Simulation summary

HSE predicts that a (10-10)-oriented film of W-Ru compound WRu<sub>5</sub> (about 8 Å thick ({11-20} on the underlying hexagonal axes), with Ir for the outermost Ru) has an E<sub>vac</sub> − E<sub>F</sub> of 4.68 eV. DFT-LDA gives Ga<sub>2</sub>PSb in Pmc2<sub>1</sub>, No. 26 a ΔE<sub>f</sub> of -0.21 eV atom⁻¹. r²SCAN predicts that the (100) facet of Ba-Bi compound BaBi<sub>5</sub> in Immm, No. 71 (7.6 Å film) has a mean nearest-neighbour distance of 3.177 Å, a slab thickness between the outermost nuclei of 4.955 Å and a closest atom–atom distance of 2.962 Å. GGA-PBEsol gives Ga<sub>2</sub>AlPAs<sub>2</sub> in C2/m, No. 12 a mean atomic volume of 17.8 A^3/atom. GGA-PBEsol gives a neutral native Al interstitial (Al<sub>i</sub>) in indium aluminum arsenide (In<sub>5</sub>AlAs<sub>6</sub>) in P-1, No. 2 (36-atom cell) a D(E) averaged from about 0.4 eV below to about 0.4 eV above E<sub>F</sub> of 0.416 states/eV per atom. r²SCAN gives a substitutional Co impurity at the Ni site (CoNi) in barium iridium nickel silicide (BaIrNiSi<sub>2</sub>) in I-4m2, No. 119 (1 in 5) a D(E) averaged from about 0.4 eV below to about 0.4 eV above E<sub>F</sub> of 0.458 states/eV per atom. HSE predicts that the (110) facet of thallium selenide (Tl<sub>2</sub>Se<sub>5</sub>) in C2/m, No. 12 (12.3 Å film) has a surface formation energy of 0.06 J/m². r²SCAN gives a substitutional Bi impurity at the Sn site (BiSn) in K-Cd-Sn compound K<sub>2</sub>CdSn in Cmcm, No. 63 (1 in 8) a lattice constant a of 10.86 Å, a unit-cell parameter b of 8.695 Å, a cell parameter along the c axis of 6.374 Å, an avg. dopant–NN distance (2 neighbors) of 2.889 Å and a lattice volume change on a per-atom basis of -0.710 %. DFT-LDA predicts that the (110) facet of Au-Ag-Zn compound Au<sub>2</sub>Ag<sub>8</sub>Zn in C2/m, No. 12 (7.8 Å film) (remark: doubtful) has a D(E) averaged from about 0.2 eV below to about 0.2 eV above E<sub>F</sub> of 0.271 states/eV per atom. optB88-vdW gives a neutral O interstitial (O<sub>i</sub>) in barium yttrium copper germanide (BaYCu<sub>2</sub>Ge<sub>2</sub>) in P-3m1, No. 164 (24-atom cell) a D(E) averaged from about 0.4 eV below to about 0.4 eV above E<sub>F</sub> of 0.379 states/eV per atom. HSE gives the (010) facet of indium gallium aluminum antimonide (InGa<sub>4</sub>AlSb<sub>6</sub>) in Cm, No. 8 (6.5 Å film) a calculated E<sub>gap</sub> of 1.16 eV. r²SCAN gives GaBaGeH in P3m1, No. 156 a mean atomic volume of 21.3 A^3/atom. GGA-PBEsol gives the (010) surface of Pb3SnSSe3 in Cm (6.4 Å film) a calculated E<sub>gap</sub> of 0.37 eV. r²SCAN gives the (11-20) surface of Hf2AsP in P63/mmc (9.2 Å film) an E<sub>vac</sub> − E<sub>F</sub> of 3.91 eV. SCAN gives Pb substituting for Al in TiAuAl in I4mm (1 in 9) (remark: doubtful: it includes the strain energy of another functional's geometry) a substitution energy E<sub>sub</sub> of 1.99 eV. r²SCAN predicts that a substitutional As impurity at the vanadium site (As<sub>V</sub>) in L10 IrV in P4/mmm, No. 123 (1 in 16) has a lattice constant a of 2.741 Å, a cell parameter along the c axis of 3.649 Å, an avg. dopant–NN distance (12 neighbors) of 2.738 Å and a lattice volume change on a per-atom basis of 0.494 %. HSE predicts that a neutral Pd interstitial in CaPd2Au10 in P-1 (26-atom cell) has a D(E) averaged from about 0.4 eV below to about 0.4 eV above E<sub>F</sub> of 0.264 states/eV per atom. HSE predicts that the (100) facet of gold indium telluride (AuInTe<sub>2</sub>) in P2<sub>1</sub>, No. 4 (6.8 Å film) has a VBM depth below vacuum of 5.78 eV. r²SCAN gives As substituting for Se in chalcopyrite CuInSe2 in I-42d (1 in 16) a substitution energy E<sub>sub</sub> of 1.06 eV. AM05 predicts that the Ta-W compound Ta<sub>4</sub>W<sub>3</sub> in R-3m, No. 166 has a D(E) averaged from about 0.4 eV below to about 0.4 eV above E<sub>F</sub> of 0.818 states/eV per atom. HSE predicts that the (101) facet of Fe-Sn compound FeSn<sub>4</sub> in P4/mcc, No. 124 (8.5 Å film) has a magnetic moment of 0.46 Bohr magnetons per atom. HSE gives the (11-20) GaCdAsS surface in R3m, No. 160 (4.0 Å film) a calculated direct gap E<sub>g</sub>,dir of 3.019 eV. HSE12s gives hafnium zirconium molybdenum nitride (HfZrMoN<sub>3</sub>) in P6<sub>3</sub>mc, No. 186 a D(E) averaged from about 0.4 eV below to about 0.4 eV above E<sub>F</sub> of 0.414 states/eV per atom. rVV10 predicts that a two-dimensional structure of InBi<sub>3</sub>Sb<sub>2</sub>Te<sub>9</sub> in Cm, No. 8 (2 layers) has a harmonic average of the effective mass of holes over crystal directions of 0.400 m_e.